First-principles data

Calculations on monoclinic molybdenum chromium sulfide MoCrS6 in Pm, no. 6 with PBE+D3(BJ) yield an E_f of -0.23 eV per atom.
Calculations on rhombohedral Al2LaBO6 in R32, no. 155 with PBE yield an E_f of -2.58 eV per atom.
With PBEsol, we obtain for rhombohedral copper nickel telluride CuNiTe2 in R-3m, no. 166 an E_f of -0.07 eV per atom.
Calculations on rhombohedral Sn4GeSi3 in R3m, no. 160 with PET-OMat-S (machine-learned potential) yield an E_f of 0.19 eV per atom.
Calculations on α-cadmium diphosphide with PBEsol yield an E_f of -0.12 eV per atom.
With PBE, we obtain for cubic MnPb intermetallic in P2_13, no. 198 (remark: doubtful: it includes the strain energy of another functional's geometry) an E_f of 0.51 eV per atom.
Calculations on orthorhombic Ga2Sb3P3As2 in Imm2, no. 44 with rSCAN (remark: doubtful: it includes the strain energy of another functional's geometry) yield an E_f of -0.05 eV per atom.
Calculations on monoclinic NbCl2Br2 in Cm, no. 8 with PBE+D3(BJ) yield an E_f of -1.27 eV per atom.
With PBEsol, we obtain for hexagonal niobium aluminum carbide Nb3Al3C5 in P6_3/mmc, no. 194 an E_f of -0.32 eV per atom.
With SevenNet-l3i5 (machine-learned potential), we obtain for In2PSb in P-4m2 an E_f of -0.16 eV per atom.
With PET-MAD-S 1.6 (machine-learned potential), we obtain for In7Sn in P-6m2 an E_f of 0.04 eV per atom.
With TPSS, we obtain for monoclinic lead zirconium hafnium oxide Pb3ZrHf2O9 in Pm, no. 6 (remark: doubtful: it includes the strain energy of another functional's geometry) an E_f of -2.62 eV per atom.
With PBE+D3(BJ), we obtain for hexagonal lithium bismuth oxide LiBiO2 in P-6m2, no. 187 an E_f of -1.41 eV per atom.
With MACE-MPA-0 (machine-learned potential), we obtain for tetragonal niobium iron silicide Nb4FeSi in P4/mcc, no. 124 an E_f of -0.32 eV per atom.
Calculations on Ge3Ga2Te6 in R3m with vdW-DF-cx yield an E_f of -0.17 eV per atom.
Calculations on rhombohedral vanadium nickel aluminum oxide VNi2AlO6 in R3, no. 146 with r2SCAN (remark: doubtful: it includes the strain energy of another functional's geometry) yield an E_f of -2.13 eV per atom.